Calculated properties

Ga0.13Ge0.25Sb0.32Se0.3 glass
functional: r²SCAN+rVV10
remark: a learned potential made the glass; this method failed its lab check; its conductivities tend to be low
Allen-Feldman thermal conductivity at 600 K: 0.187 W/(m K)

Al–N–O glass (42.9 at.% Al, 14.3 at.% N and 42.9 at.% O), O on the N site, mean over sites, Fermi level at the valence band's top, against O2 molecules and N2 molecules
functional: HSE06 hybrid DFT
remark: this method failed its lab check in oxides; a learned potential made the glass
formation energy for q = +1: -5.63 eV

amorphous Ge15Se85
functional: r²SCAN+rVV10
remark: a learned potential made the glass
constant-volume specific heat (harmonic approximation, 100 K): 0.223 J g⁻¹ K⁻¹
constant-volume specific heat (harmonic approximation, 150 K): 0.264 J g⁻¹ K⁻¹
constant-volume specific heat (harmonic approximation, 200 K): 0.285 J g⁻¹ K⁻¹
constant-volume specific heat (harmonic approximation, 250 K): 0.296 J g⁻¹ K⁻¹
constant-volume specific heat (harmonic approximation, 300 K): 0.303 J g⁻¹ K⁻¹
constant-volume specific heat (harmonic approximation, 400 K): 0.310 J g⁻¹ K⁻¹

amorphous As27Ge5Se68
functional: r²SCAN+rVV10
remark: a learned potential made the glass
volumetric mass density: 4.31 g cm⁻³